Simulation summary

formula & system & functional & remark & transition-state energy relative to the separately adsorbed reactants [eV] \\
\hline
reaction Ir(EtCp)(chd)* + O* → Ir(EtCp)* + cyclo[CH(O)CHCH2CH2CHCH]* on Ir(111) precovered with 7.4 O per nm² & 1.61 nm² cell, chd: 1,3-cyclohexadiene & r²SCAN+rVV10//rev-vdW-DF2 & the same calculation in rev-vdW-DF2 missed its lab check on clean surfaces' barriers; includes a transfer of charge that depends on the cell, and is probably overstated; an adsorbed state may be short-lived; DFT didn't follow the whole path & 1.24 \\
the reaction ZrCl4* + AlI2* → AlClI2* + ZrCl3* on Al-terminated D023-ZrAl3(110) & - & RPBE//rev-vdW-DF2 & close to its periodic image, so may depend on the cell's size & 1.19 \\
the reaction cyclo[C(CHO)CHCHCHCH]* + O* → cyclo[C(CO)CHCHCHCH]* + OH* on Pt(111) & - & RPBE//rev-vdW-DF2 & - & 1.31 \\
reaction Mo(C6H6)2* + O* → Mo(cyclo[CCHCHCHCHCH])(C6H6)* + OH* on Mo(111) & - & optB88-vdW//rev-vdW-DF2 & the same calculation in rev-vdW-DF2 missed its lab check & 0.91 \\